Calculated properties

compound, space group, method, remark, volume [Å³ per atom]
Ge5 S2 Se2 Te1, #8, MACE-MPA-0 (machine-learned potential), doubtful: it relaxed to a cell whose proportions differ from the given one's by over 8%, 24.2
Rb2Tl3AgO2S, Pmm2, PBEsol, -, 28.7
Ag4 Au1, #139, r²SCAN, -, 17.3
In1 Sb1 Sn1, #186, PBEsol, -, 28.8
Al8 Ir2 W1, #71, MACE-MPA-0 (machine-learned potential), -, 15.0
Ba3 O6 Ru1 Sb2, #164, MACE-MPA-0 (machine-learned potential), -, 18.3
Bi1 Ga4 Sb3, #215, r²SCAN, -, 29.6
Ba1 Pd2 Sb1 Sn1, #129, r²SCAN, -, 24.4
As1 Sc3 Se2, #12, PBEsol, -, 19.7
Ir4 Ni1 Pd1 Si4, #12, SevenNet-l3i5 (machine-learned potential), -, 14.4
Fe4 Ge5 La4 Si3, #8, SevenNet-0 (machine-learned potential), -, 19.0
SrPb3O4, Pm-3m, SevenNet-0 (machine-learned potential), -, 18.1
Nb1 Pt1 Se8 Sn2, #10, rev-vdW-DF2, -, 24.5
Co1 Fe6 Mn6 Ni2, #8, MACE-MPA-0 (machine-learned potential), -, 10.9
Mo1 N3 Zr2, #11, rMS-RPBEl, -, 11.4
Ge2 Hf3 Ru3 Si1, #189, r2SCAN+SOC, -, 15.9